Simulation summary

Task: estimate the DFT (r2SCAN) result for the Ca_Ir defect in Ir (iridium) [Fm-3m].
Answer: partial charge on calcium from Bader analysis 1.21 e, μ(Ca) 0 μB, relaxation volume ΔV_rel 5.8 Å³ and minimum Ca-Ir distance 2.77 Å

Task: estimate the DFT (r2SCAN) result for Ca on Al's site next to a vacancy of O in α-Al2O3 [R-3c] (charge +1, atom: Ca with 7 O at 2.10 to 2.87 Å, part of the defect).
Answer: ground-state Bader charge of Ca 1.51 e